Within LAK on r2SCAN geometries, an O atom (bonded to 1 Ga and 2 Zn; 2.88 Å from the defect) at an O vacancy holding one H (charge +1; as H on metal; the missing O was bonded to 2 Ga and 2 Zn; nearest metals Zn at 1.8 Å, Zn at 2.0 Å, Ga at 2.5 Å, Zn at 3.0 Å and Ga at 3.0 Å) in amorphous oxide of Ga and Zn in the atomic ratio 1:1 (remark: such values missed their lab check; a learned potential made the glass) is found to have a quadrupole coupling C_Q of ¹⁷O of 4.74 MHz.